Calculated properties

Within GFN1-xTB (tight binding), CGe2Si2 (No. 44) is found to have a lowest zone-center optical phonon frequency (negative if imaginary) of 65.12 cm⁻¹.
When unstrained As2Se3 (amorphous) is measured, the optical gap is 1.8 eV (300 K, optical absorption). As2Se3 (No. 12) (+3% uniaxial strain parallel to [100]) was studied in r2SCAN+D3(BJ), where its calculated band-gap energy equals 0.8 eV.
Be3MgSeTe3 (No. 160) (-2.4% uniaxial strain parallel to [0001]) was studied in PET-OMat-S (machine-learned potential), where its cell volume per atom equals 24 Å^3/atom.
Within r2SCAN+D4, BeCd2Se3 (No. 9) is found to have a conduction-band effective mass of 0.15 m₀.
MnNbAl (No. 194) was studied in SevenNet-l3i5 (machine-learned potential), where its arithmetic mean of the Voigt and Reuss shear moduli equals 46.47 GPa, its modulus of elasticity (Hill average) equals 124.3 GPa, its elastic stiffness coefficient c11 equals 208.9 GPa, its elastic stiffness coefficient c12 equals 120.0 GPa, its elastic stiffness coefficient c13 equals 71.39 GPa and its elastic stiffness coefficient c33 equals 209.3 GPa.
Within r2SCAN, AuCd-type MoPt is found to have a N(E) within ~0.2 eV of EF of 0.642 states/eV per atom, an avg. Fermi velocity vF of 4.057 10⁵ m/s, an intraband plasma frequency ωp (isotropic average) of 5.195 eV and a bulk resistivity × MFP, directional mean of 10.02 10⁻¹⁶ Ω m².
Within r2SCAN+SOC, Ga4NSb3 (No. 25) is found to have a N(E) within ~0.2 eV of EF of 0.075 states/eV per atom.
Mg2Zn2STe3 (No. 8) was studied in r2SCAN (remark: without LO-TO splitting), where its maximum zone-center phonon frequency (no LO-TO splitting) equals 342 cm⁻¹.
Within B3PW91, PbBi2TiO6 (No. 146) (constrained to the PbBi2ZrO6 lattice) is found to have a calculated lowest direct band-gap energy E_dir of 3.988 eV.
Within PET-OMAD-S (machine-learned potential), Pd2AuZn3 (No. 123) (ε_biax = +1.5% in the (001) plane, all other strains zero) is found to have a strain energy per atom of 5.802 meV/atom and a mean in-plane stress (negative in compression) of 4.186 GPa.
Within HSE06, YTa2Ni2 (No. 139) is found to have an enthalpy of formation of 0.0 eV/atom.
Within LC-ωPBE, Na2ThAs2 (No. 164) ((11-20) biaxial strain, ε = +1.2%) is found to have a calculated lowest direct band-gap energy E_dir of 6.475 eV, a strain energy per atom of 2.332 meV/atom and a mean in-plane stress (negative in compression) of 1.181 GPa.